Computed values

RuBrCl5 (C2/c, monoclinic) by r²SCAN+rVV10 shifted to the HSE06 gap -> refractive index (589 nm, 31° from c) 2.66, 589 nm refractive index along an indicatrix axis inclined at 50° to a 2.99, RI at 589 nm (along b) 3.78